Sr$_2$Fe$_2$AsO$_3$ in P4/nmm, #129 by DFT (r2SCAN) → largest atomic moment 3.62 μB, magnetisation 0.00 T, lead of parallel spins over the best other order -259.3 meV per magnetic atom